Computed values

decomposition of surface-bound CH3CC to surface-bound CH2CC and hydrogen adatom on Mo(110); rev-vdW-DF2; C-H distance in the transition state (breaking bond): 1.63 Å; magnitude of the transition state's imaginary frequency (rigid slab): 980 cm-1; net Bader charge on the adsorbate in the transition state: -1.43 e; zero-point correction to the forward barrier: -0.17 eV
reaction Ru(acac)3* → Ru(CH3C(O)CHC(CH2)O)(acac)2* + H* on Ru(0001) precovered with 5.7 NH per nm², 1.59 nm² cell, acac: acetylacetonate; rev-vdW-DF2; C-H distance in the transition state (breaking bond): 1.44 Å; magnitude of the transition state's imaginary frequency (rigid slab): 845 cm-1; net Bader charge on the adsorbate in the transition state: -1.35 e